formula & symmetry & system & functional & remark & result \\
\hline
a single Ta adatom on Cu(100) under 3% of biaxial tension & - & - & DFT (PBEsol) & the same calculation in r2SCAN+rVV10 missed its lab check on metal adatoms; the adatom is metastable, as it's lower once it enters or rearranges the surface; functionals disagree on its spin & E$_b$ of the adatom relative to the free atom (negative = bound) -5.410 eV \\
TaSi$_2$ (tantalum disilicide) & #180 & vacancy-mediated osmium diffusion, on Ta's site, paired with a vacancy of Ta & RPBE on r²SCAN geometries & the same calculation in r2SCAN missed its lab check; an upper bound & activation energy for diffusion with a frozen-in vacancy concentration 5.23 eV \\
hydroxylated wurtzite ZnO(10$\bar{1}$0) with 3.0 terminal OH, 3.0 bridging OH and 3.0 H$_2$O per nm² & - & C atom (in C4H13N2Si; bonded to 3 H and N; one of 4 alike) of the adsorbed product of the step O-H* + SiH(NMe2)3 → O-SiH(NMe2)2* + HNMe2, coverage 0.75 per nm² & PBEsol ΔSCF on r²SCAN+rVV10 geometries & its lab check passed, but had no case like this; the product may have lower forms & C 1s binding energy (referenced to the vacuum level of the adsorbate-free surface, calibrated to one measured line) 290.30 eV \\
amorphous phase of In-Ga-Zn-O with 1:2:1 cation stoichiometry & - & Ga atom (bonded to 5 O; 3.89 Å from the defect) at an O vacancy (charge +2; the missing O was bonded to 2 Ga and 1 Zn; nearest metals Ga at 1.9 Å, Zn at 2.3 Å, Ga at 2.6 Å, Zn at 3.2 Å and Zn at 3.2 Å) & LAK on r²SCAN geometries & such values missed their lab check; a learned potential made the glass & ⁷¹Ga quadrupole coupling constant (C_Q) 11.7 MHz \\
TiN/o-Hf$_{0.5}$Zr$_{0.5}$O$_2$/TiN stack in short circuit ((001)-oriented Pca2_1 film, Ti-terminated (111) electrodes) & - & 8 cation planes thick, ordered alloy, rock-salt TiN strained to fit the film, abrupt single-domain model, polarization counted from cubic fluorite, with Mo in place of the metal of the electrode's first plane at its top interface, polarized away from the top interface, planes counted from the interface that the polarization points away from & r²SCAN+rVV10 & not checked against measurements; the film became distorted at an interface & mean net Bader charge on the cations of cation layer 7 2.54 e; mean net Bader charge on the cations of cation layer 8 1.97 e \\
initially bare Al(111), then modified (added Cl: 7.3 per nm²) & - & recoil ejection of AlCl2 from the surface, kick along the outward normal to the group AlCl2 as a whole, which has 2 Al-Cl bonds to the surface and whose Al lies 2.07 Å below the highest atom, 0.83 nm² cell at 0 K & PBEsol on r²SCAN geometries & the same calculation in r2SCAN missed its lab check on differences between elements' cohesive energies & neutral AlCl$_2$ removal energy at frozen geometry 4.20 eV \\
amorphous phase of In-Ga-Zn-O with 3:1:1 cation stoichiometry & - & O atom (bonded to 3 In and 1 Ga; 3.08 Å from the defect) at an O vacancy (charge 0; the missing O was bonded to 3 In and 1 Zn; nearest metals In at 2.0 Å, In at 2.1 Å, Zn at 2.5 Å, In at 2.7 Å and Zn at 2.9 Å) & HSE06 on r²SCAN geometries & such values missed their lab check; a learned potential made the glass; it may ionize in a larger cell & ¹⁷O quadrupolar coupling constant C_Q -1.44 MHz \\
GaN (gallium nitride) & - & nitrogen-site sulfur paired with gallium-site manganese, charge +1, spin 2, about Cs symmetry, nucleus: Ga with 4 N at 1.94 to 1.98 Å, 3.13 Å from the atom with the most spin, mean of 2 alike & DD-PBE0 on HSE06 geometries & - & net unpaired spin inside the atomic Voronoi polyhedron 0.004 electrons \\
the gas-phase protolysis RhClI2 + HI → RhI3 + HCl & - & - & transition-state theory with Eckart tunneling on PW6B95-D3(BJ)//ωB97X-D3(BJ) & the same calculation in ωB97M-V missed its lab check on rates; a ground state's spin is unsure; overstated, as the saddle lies below the reactants & log₁₀[k$_∞$(100 °C)/(cm³ molec⁻¹ s⁻¹)] -9.7; log₁₀[k$_∞$(200 °C)/(cm³ molec⁻¹ s⁻¹)] -10.0; log₁₀[k$_∞$(300 °C)/(cm³ molec⁻¹ s⁻¹)] -10.5; log₁₀[k$_∞$(400 °C)/(cm³ molec⁻¹ s⁻¹)] -10.9 \\
elementary step CH$_3$OH* → CH$_3$O* + H* on F-covered Ir(211) with 12.8 preadsorbed F atoms per nm² & - & 1.09 nm² cell & r²SCAN+rVV10//rev-vdW-DF2 & the same calculation in rev-vdW-DF2 missed its lab check on clean surfaces' barriers; the layer rearranges into a higher form than its reference, and a lower one may exist; the barrier may be far too high, as the path may not begin at the reactant's lowest pose & reverse activation barrier from the separately adsorbed products 0.84 eV \\
shorted capacitor of monoclinic (P21/c) Hf0.5Zr0.5O2 (001) between RuAl(110) electrodes & - & 8 cation planes thick, ordered alloy, clamped to the polar phase's lattice, twofold axis a along the polar phase's long axis, CsCl-type RuAl strained to fit the film, abrupt single-domain model & PBEsol with a finer k-mesh on r²SCAN+rVV10 geometries & not checked against measurements & energy relative to the same capacitor with the film in the polar phase -36 meV per formula unit \\
Rh(001)/P4mm-PbZr$_{0.5}$Ti$_{0.5}$O$_3$(001)/Rh(001) junction in short circuit & - & 17 cation planes thick, ending in PbO, ordered alloy, fcc Rh strained to fit the film, single domain, planes counted from the interface that the polarization points away from & r²SCAN+rVV10 & not checked against measurements; the electrode is strained by up to 6.0%; an interface reacted & out-of-plane polar shift between the cation and anion sublattices at cation layer 13 0.48 Å; out-of-plane polar shift between the cation and anion sublattices at cation layer 14 0.36 Å; out-of-plane polar shift between the cation and anion sublattices at cation layer 15 0.47 Å; out-of-plane polar shift between the cation and anion sublattices at cation layer 16 0.36 Å; out-of-plane polar shift between the cation and anion sublattices at cation layer 17 0.54 Å \\
reaction AlH3(N(CH3)3)* → AlH2(N(CH3)3)* + H* on Mo(110) precovered with 2.3 acac per nm² & - & 1.75 nm² cell, acac: acetylacetonate & optB88-vdW//rev-vdW-DF2 & the same calculation in rev-vdW-DF2 missed its lab check on clean surfaces' barriers; it may split as it lands; the layer has a lower arrangement that the search missed & activation barrier relative to the adsorbed reactant 0.08 eV \\
bare Pt(111) & - & ordered monolayer of the phosphonic acid C6H6F9O3P (R-PO(OH)2 → RPO3H* + ½ H2, R = 1H,1H,2H,2H-perfluorohexyl), 3 molecules per nm², 1 per cell & optB88-vdW on rev-vdW-DF2 geometries & not checked against measurements & average reaction energy per adsorbate (uncoated surface and gas as reference, negative = favourable) -1.57 eV \\
amorphous In$_2$O$_3$ & - & O atom (of a hydroxyl; neighbours In at 2.19 Å (which has 5 O), In at 2.31 Å (6 O), In at 2.47 Å (5 O); H at 0.974 Å; 0.97 Å from the defect) at interstitial H (charge +1; as a hydroxyl; nearest metals In at 2.6 Å, In at 2.7 Å, In at 3.1 Å, In at 3.3 Å and In at 3.4 Å) & r²SCAN ΔSCF & a learned potential made the glass; includes a lasting rearrangement of the glass; without the cell's charged background, about 0.2 eV higher per unit of positive charge & O 1s binding energy relative to the average for oxygen in the defect-free film 1.19 eV \\
a-Ga-Zn-O (cation ratio Ga:Zn = 5:1) & - & Zn atom (bonded to 4 O; to 6 O without the defect; 2.75 Å from the defect) at an O vacancy holding one H (charge +1; as H on metal; the missing O was bonded to 3 Ga and 1 Zn; nearest metals Ga at 1.7 Å, Ga at 2.1 Å, Ga at 2.3 Å, Zn at 2.8 Å and Ga at 3.5 Å) & HSE06 on r²SCAN geometries & such values missed their lab check; a learned potential made the glass & ⁶⁷Zn NMR quadrupolar coupling parameter C_Q 28.6 MHz \\